DFT results

We ran r²SCAN on Mg₄RhPtSn₂ [P6̄m2, #187] and found that its shear modulus G is 46.4 GPa, its E is 119 GPa, its ν is 0.29, its ρ_calc is 6.79 g/cm3, its bulk modulus is 89.3 GPa and its universal anisotropy is 0.57.
We ran r²SCAN on Lu₄Zr₃O₁₂ [P1̄, #2] and found that its shear modulus G is 81.7 GPa, its E is 212 GPa, its ν is 0.30, its ρ_calc is 8.00 g/cm3, its bulk modulus is 174 GPa and its universal anisotropy is 0.43.
When CsK₂Yb(PO₄)₂ [P3̄m1, #164] is calculated with r²SCAN, the shear modulus G is 36.2 GPa, the E is 91.0 GPa, the ν is 0.26, the ρ_calc is 4.38 g/cm3, the bulk modulus is 57.2 GPa and the universal anisotropy is 1.3.
We ran r²SCAN on YMg2Zn4 [Immm] and found that its shear modulus G is 28.6 GPa, its E is 74.2 GPa, its ν is 0.30, its ρ_calc is 4.97 g/cm3, its bulk modulus is 58.4 GPa and its universal anisotropy is 1.9.
When BaMg2Ag2Sn2 [R-3m] is calculated with r²SCAN, the shear modulus G is 26.3 GPa, the E is 66.5 GPa, the ν is 0.26, the ρ_calc is 5.91 g/cm3, the bulk modulus is 46.5 GPa and the universal anisotropy is 1.9.
When TiNbZnSn [Pmmm, #47] is calculated with r²SCAN, the shear modulus G is 66.7 GPa, the E is 172 GPa, the ν is 0.29, the ρ_calc is 7.79 g/cm3, the bulk modulus is 134 GPa and the universal anisotropy is 1.5.
When BaNiGa3 [Cmcm] is calculated with r²SCAN, the shear modulus G is 29.5 GPa, the E is 76.0 GPa, the ν is 0.29, the ρ_calc is 6.44 g/cm3, the bulk modulus is 58.0 GPa and the universal anisotropy is 0.43.
We ran r²SCAN on Sr₂Rh₅Si₄ [Fmmm, #69] and found that its shear modulus G is 58.6 GPa, its E is 152 GPa, its ν is 0.30, its ρ_calc is 6.79 g/cm3, its bulk modulus is 121 GPa and its universal anisotropy is 0.63.